Simulation summary

PBE predicts that Br2 K5 N1 (P4/mmm) (P = 2 GPa) has a ΔV/V_0 of -12.12 %.
PBE gives γ-TiCu (P = 3 GPa) a ΔV/V_0 of -2.167 %.